Calculated properties

Within DD-RSH-CAM, interstitial K (K_{i}) in monoclinic ZrO2 (space group P2_1/c, no. 14) (remark: a lower state may be missing; the carriers may be the host's own; this method missed its lab check) is found to have a (+1/0) thermodynamic transition level above the valence band edge of 5.53 eV and a (+1/0) thermodynamic transition level below the conduction band edge of 0.76 eV.